crystal, symmetry, system, method, remark, result
amorphous Ga-Zn oxide (Ga:Zn = 1:5), -, "Zn atom (with a share of the trapped electrons; neighbours O at 1.96, 1.99 and 2.08 Å; nearest metal Zn at 2.48 Å; 1.87 Å from the defect) at an O vacancy (charge 0; the missing O was bonded to 4 Zn; nearest metals Zn at 1.5 Å, Zn at 1.5 Å, Zn at 1.9 Å, Zn at 2.4 Å and Zn at 3.4 Å)", r²SCAN ΔSCF, not checked against measurements; a learned potential made the glass, core-level Zn 2p binding-energy shift (relative to its element's mean in the defect-free film) 0.37 eV
amorphous Ga-Zn-O with Ga:Zn = 1:2, -, "Zn atom (neighbours O at 1.99, 2.02 and 2.04 Å; H at 1.58 Å; nearest metal Zn at 2.80 Å; 1.58 Å from the defect) at interstitial H (charge -1; as H on metal; nearest metals Zn at 1.6 Å, Zn at 1.8 Å, Ga at 3.2 Å, Ga at 3.4 Å and Zn at 3.5 Å)", r²SCAN ΔSCF, "not checked against measurements; a learned potential made the glass; usually not the lowest form at this charge; includes a lasting rearrangement of the glass; without the cell's charged background, about 0.2 eV higher per unit of positive charge", core-level Zn 2p binding-energy shift (relative to its element's mean in the defect-free film) -0.06 eV
amorphous indium gallium zinc oxide with an atomic ratio of In:Ga:Zn = 1:3:6, -, "Zn atom (with a share of the trapped electrons; neighbours O at 1.92, 2.01 and 2.16 Å; nearest metal Zn at 2.43 Å; 1.52 Å from the defect) at an O vacancy (charge 0; the missing O was bonded to 1 Ga and 3 Zn; nearest metals Zn at 1.5 Å, Ga at 2.2 Å, Zn at 2.4 Å, Zn at 2.6 Å and Ga at 3.1 Å)", HSE06 ΔSCF on r²SCAN geometries, not checked against measurements; a learned potential made the glass; it may ionize in a larger cell, core-level Zn 2p binding-energy shift (relative to its element's mean in the defect-free film) -0.72 eV
a-HfO2/a-In3GaZn2O8 stack, -, Zn atom (bonded to 5 O at 1.97 to 2.08 Å; bonded to the added O; 0.4 Å into the amorphous In3GaZn2O8 from the interface) at interstitial O (charge -2; 0.8 Å into the amorphous In3GaZn2O8 from the interface) in a stack, PBEsol ΔSCF on HSE06 geometries, atoms' shifts narrowly missed their lab check; one small model of the interface; includes a wider rearrangement of the stack, core-level Zn 2p binding-energy shift (relative to the mean line inside the amorphous In3GaZn2O8 without the defect) -0.53 eV; initial-state part of the Zn 2p shift (relative to the mean line inside the amorphous In3GaZn2O8 without the defect) -0.47 eV; final-state (screening) part of the Zn 2p shift (relative to the mean line inside the amorphous In3GaZn2O8 without the defect) -0.06 eV
amorphous indium gallium zinc oxide with an atomic ratio of In:Ga:Zn = 1:2:1, -, "Zn atom (neighbours O at 1.94, 1.96 and 2.05 Å; H at 1.66 Å; nearest metal Ga at 2.91 Å; 1.66 Å from the defect) at an O vacancy holding one H (charge +1; as H on metal; the missing O was bonded to 1 In and 2 Zn; nearest metals Zn at 1.9 Å, In at 1.9 Å, Zn at 1.9 Å, Ga at 3.5 Å and Ga at 3.7 Å)", r²SCAN ΔSCF, "not checked against measurements; a learned potential made the glass; includes a lasting rearrangement of the glass; without the cell's charged background, about 0.2 eV higher per unit of positive charge", core-level Zn 2p binding-energy shift (relative to its element's mean in the defect-free film) 0.56 eV
amorphous In-Zn oxide (In:Zn = 2:1), -, "Zn atom (neighbours O at 1.94, 1.96, 2.06 and 2.10 Å; nearest metal Zn at 2.93 Å; 3.77 Å from the defect) at interstitial H (charge +1; as a hydroxyl; nearest metals Zn at 2.4 Å, In at 2.5 Å, Zn at 2.5 Å, In at 2.9 Å and Zn at 3.1 Å)", r²SCAN ΔSCF, "not checked against measurements; a learned potential made the glass; without the cell's charged background, about 0.2 eV higher per unit of positive charge", core-level Zn 2p binding-energy shift (relative to its element's mean in the defect-free film) 0.27 eV
amorphous In-Zn oxide (In:Zn = 1:3), -, "Zn atom (neighbours O at 1.90, 1.98 and 1.98 Å; H at 1.67 Å; nearest metal Zn at 2.82 Å; 1.67 Å from the defect) at an O vacancy holding one H (charge +1; as H on metal; the missing O was bonded to 1 In and 3 Zn; nearest metals Zn at 1.8 Å, In at 2.1 Å, Zn at 2.5 Å, Zn at 2.6 Å and Zn at 2.9 Å)", r²SCAN ΔSCF, "not checked against measurements; a learned potential made the glass; without the cell's charged background, about 0.2 eV higher per unit of positive charge", core-level Zn 2p binding-energy shift (relative to its element's mean in the defect-free film) 0.17 eV
amorphous indium gallium zinc oxide with an atomic ratio of In:Ga:Zn = 3:1:1, -, nearest metal to an H on metal at an O vacancy holding one H (charge -1; with two electrons trapped on metals), HSE06 ΔSCF on r²SCAN geometries, "not checked against measurements; a learned potential made the glass; without the cell's charged background, about 0.2 eV higher per unit of positive charge; most sites may ionize in a larger cell; some sites aren't minima in HSE06; some sites include a lasting rearrangement of the glass; most sites are probably less stable than at charge +1", "core-level Zn 2p binding-energy shift (relative to its element's mean in the defect-free film, mean over 14 sites where that is Zn) -0.02 eV; core-level Zn 2p binding-energy shift (relative to its element's mean in the defect-free film, lowest of 14 sites where that is Zn) -0.35 eV; core-level Zn 2p binding-energy shift (relative to its element's mean in the defect-free film, highest of 14 sites where that is Zn) 0.90 eV; core-level Zn 2p binding-energy shift (relative to its element's mean in the defect-free film, mean over the 9 sites where it's bonded to 3 O and 1 H) -0.01 eV; core-level Zn 2p binding-energy shift (relative to its element's mean in the defect-free film, mean over the 4 sites where it's bonded to 4 O and 1 H) -0.05 eV"
amorphous indium gallium zinc oxide with an atomic ratio of In:Ga:Zn = 2:1:2, -, "Zn atom (neighbours O at 1.94, 1.97, 1.98 and 2.00 Å; nearest metal Ga at 3.00 Å; 2.6 Å from the defect) at interstitial H (charge +1; as a hydroxyl; nearest metals Ga at 2.5 Å, Ga at 2.5 Å, Zn at 2.6 Å, In at 2.7 Å and In at 2.7 Å)", HSE06 ΔSCF on r²SCAN geometries, "not checked against measurements; a learned potential made the glass; includes a lasting rearrangement of the glass; without the cell's charged background, about 0.2 eV higher per unit of positive charge", core-level Zn 2p binding-energy shift (relative to its element's mean in the defect-free film) -0.09 eV
cubic ZnS, -, "point defect Vac_S, charge 0, atom: Zn with 3 S at 2.39 to 2.45 Å and 2 Zn at 2.89 Å, 1.8 Å from the defect", HSE06 ΔSCF on r²SCAN geometries, "such values missed their lab check, which had only other elements", core-level Zn 2p binding-energy shift (relative to the perfect crystal) 0.05 eV
amorphous In-Zn-O with In:Zn = 1:2, -, "Zn atom (neighbours O at 1.91, 1.99 and 2.11 Å; H at 1.63 Å; nearest metal Zn at 2.67 Å; 1.63 Å from the defect) at an O vacancy holding one H (charge +1; as H on metal; the missing O was bonded to 1 In and 3 Zn; nearest metals Zn at 1.9 Å, Zn at 1.9 Å, In at 2.4 Å, Zn at 2.8 Å and In at 3.0 Å)", r²SCAN ΔSCF, "not checked against measurements; a learned potential made the glass; includes a lasting rearrangement of the glass; without the cell's charged background, about 0.2 eV higher per unit of positive charge", core-level Zn 2p binding-energy shift (relative to its element's mean in the defect-free film) 0.44 eV
amorphous indium gallium zinc oxide with an atomic ratio of In:Ga:Zn = 5:1:6, -, "Zn atom (neighbours O at 1.94, 1.98 and 2.03 Å; H at 1.64 Å; nearest metal Zn at 2.87 Å; 1.64 Å from the defect) at an O vacancy holding one H (charge +1; as H on metal; the missing O was bonded to 1 In and 2 Zn; nearest metals Zn at 1.9 Å, Zn at 2.0 Å, In at 2.3 Å, Zn at 2.8 Å and Zn at 3.1 Å)", HSE06 ΔSCF on r²SCAN geometries, "not checked against measurements; a learned potential made the glass; includes a lasting rearrangement of the glass; without the cell's charged background, about 0.2 eV higher per unit of positive charge", core-level Zn 2p binding-energy shift (relative to its element's mean in the defect-free film) 0.18 eV
amorphous In-Ga-Zn oxide (In:Ga:Zn = 2:1:3), -, "Zn atom (neighbours O at 1.92, 2.09 and 2.13 Å; H at 1.54 Å; nearest metal Zn at 3.04 Å; 1.54 Å from the defect) at an O vacancy with one H 3.6 Å away (charge -1; as H on metal; the missing O was bonded to 1 In, 2 Ga and 1 Zn; the metals nearest to the vacant site are Ga at 1.3 Å, In at 1.7 Å, Zn at 2.7 Å, Ga at 3.1 Å and Zn at 3.3 Å)", r²SCAN ΔSCF, "not checked against measurements; a learned potential made the glass; metals trap two of the electrons, and in HSE06 such forms are almost never as stable as charge +1; without the cell's charged background, about 0.2 eV higher per unit of positive charge", core-level Zn 2p binding-energy shift (relative to its element's mean in the defect-free film) -0.06 eV
amorphous form of InGaZnO4, -, "Zn atom (with a share of the trapped electrons; neighbours O at 2.00, 2.11 and 2.12 Å; nearest metal Zn at 2.53 Å; 1.54 Å from the defect) at an O vacancy with one H 3.5 Å away (charge -1; as H on metal; the missing O was bonded to 3 In and 1 Zn; the metals nearest to the vacant site are Zn at 1.5 Å, Zn at 1.7 Å, Zn at 1.8 Å, Zn at 2.4 Å and Zn at 3.2 Å)", HSE06 ΔSCF on r²SCAN geometries, "not checked against measurements; a learned potential made the glass; metals trap two of the electrons, and in HSE06 such forms are almost never as stable as charge +1; includes a lasting rearrangement of the glass; without the cell's charged background, about 0.2 eV higher per unit of positive charge", core-level Zn 2p binding-energy shift (relative to its element's mean in the defect-free film) 0.26 eV
CuAu-I ordered InGaAs2, P-4m2, "Zn on Ga's site next to interstitial H, In and Ga in alternate (001) planes (the real alloy is mostly random), charge 0, atom: Zn with 3 As at 2.39 to 2.42 Å, part of the defect", r²SCAN ΔSCF, "such values missed their lab check, which had only other elements; one k-point can split like atoms by about 0.3 eV", core-level Zn 2p binding-energy shift (relative to Zn on Ga's site at charge -1) 0.71 eV; initial-state part of the Zn 2p shift (relative to Zn on Ga's site at charge -1) 0.67 eV; final-state (screening) part of the Zn 2p shift (relative to Zn on Ga's site at charge -1) 0.04 eV
amorphous indium gallium zinc oxide with an atomic ratio of In:Ga:Zn = 1:1:2, -, "Zn atom (neighbours O at 1.92, 1.96, 2.06 and 2.09 Å; nearest metal Zn at 2.95 Å; 2.49 Å from the defect) at interstitial H (charge +1; as a hydroxyl; nearest metals Zn at 2.4 Å, Zn at 2.4 Å, Zn at 2.5 Å, In at 2.7 Å and Zn at 2.8 Å)", LAK ΔSCF on r²SCAN geometries, "not checked against measurements; a learned potential made the glass; includes a lasting rearrangement of the glass; without the cell's charged background, about 0.2 eV higher per unit of positive charge", core-level Zn 2p binding-energy shift (relative to its element's mean in the defect-free film) 0.12 eV
beta-Ga2O3, -, "Zn_Ga-C_O complex, charge +3, on the O site with 3 Ga at 1.84 to 1.94 Å and the Ga site with 4 O at 1.84 to 1.87 Å, atom: Zn with 3 O at 1.89 to 2.33 Å and 2 Ga at 2.44 to 2.58 Å, part of the defect", HSE06 ΔSCF on r²SCAN geometries, "such values missed their lab check, which had only other elements", core-level Zn 2p binding-energy shift (relative to Zn on Ga's site at charge -1) 2.66 eV
amorphous In-Zn-O with In:Zn = 5:1, -, "Zn atom (neighbours O at 1.95, 2.00 and 2.07 Å; H at 1.65 Å; nearest metal In at 3.10 Å; 1.65 Å from the defect) at an O vacancy holding two H (charge 0; as two H on metals; the missing O was bonded to 2 In and 1 Zn; nearest metals Zn at 2.0 Å, In at 2.2 Å, In at 2.5 Å, Zn at 2.7 Å and In at 3.5 Å)", HSE06 ΔSCF on r²SCAN geometries, not checked against measurements; a learned potential made the glass; includes a lasting rearrangement of the glass, core-level Zn 2p binding-energy shift (relative to its element's mean in the defect-free film) 0.24 eV
amorphous In-Zn-O with In:Zn = 1:5, -, "Zn atom (neighbours O at 1.90, 1.95, 1.97 and 2.04 Å; nearest metal Zn at 2.68 Å), defect-free, quenched sample 6", r²SCAN ΔSCF, not checked against measurements; a learned potential made the glass, core-level Zn 2p binding-energy shift (relative to its element's mean in the defect-free film) -0.21 eV
amorphous Ga-Zn-O with Ga:Zn = 2:1, -, "Zn atom (neighbours O at 1.87, 1.92 and 1.93 Å; nearest metal Ga at 3.01 Å; 2.61 Å from the defect) at an O vacancy (charge +2; the missing O was bonded to 2 Ga and 1 Zn; nearest metals Zn at 2.6 Å, Zn at 3.0 Å, Ga at 3.1 Å, Ga at 3.2 Å and Ga at 3.6 Å)", HSE06 ΔSCF on r²SCAN geometries, "not checked against measurements; a learned potential made the glass; without the cell's charged background, about 0.2 eV higher per unit of positive charge", core-level Zn 2p binding-energy shift (relative to its element's mean in the defect-free film) 1.12 eV
amorphous indium gallium zinc oxide with an atomic ratio of In:Ga:Zn = 3:2:1, -, "Zn atom (with a share of the trapped electrons; neighbours O at 1.94, 2.00 and 2.19 Å; nearest metal Ga at 2.53 Å; 1.48 Å from the defect) at an O vacancy (charge 0; the missing O was bonded to 1 In, 1 Ga and 1 Zn; nearest metals Zn at 1.5 Å, Ga at 1.7 Å, In at 2.5 Å, In at 3.1 Å and Ga at 3.4 Å)", LAK ΔSCF on r²SCAN geometries, not checked against measurements; a learned potential made the glass, core-level Zn 2p binding-energy shift (relative to its element's mean in the defect-free film) 0.27 eV
amorphous Ga-Zn-O with Ga:Zn = 1:1, -, "Zn atom (neighbours O at 1.94, 1.95 and 2.13 Å; H at 1.64 Å; nearest metal Ga at 2.99 Å; 1.64 Å from the defect) at interstitial H (charge -1; as H on metal; nearest metals Zn at 1.6 Å, Zn at 1.6 Å, Ga at 2.7 Å, Ga at 3.0 Å and Ga at 3.4 Å)", HSE06 ΔSCF on r²SCAN geometries, "not checked against measurements; a learned potential made the glass; usually not the lowest form at this charge; includes a lasting rearrangement of the glass; without the cell's charged background, about 0.2 eV higher per unit of positive charge", core-level Zn 2p binding-energy shift (relative to its element's mean in the defect-free film) 0.23 eV